crystal & symmetry & case & functional & result \\
\hline
AlGaIn2O6 & No. 8 & [010] axis strained by +2.25%, remaining dimensions unchanged & HSE06@PBE & theoretical band gap 3.4 eV \\
ZrSi4GeN8 & I-4 & -0.8% biaxial strain in the (001) plane & MACE-MPA-0 (machine-learned potential) & volume 11 Å³/atom \\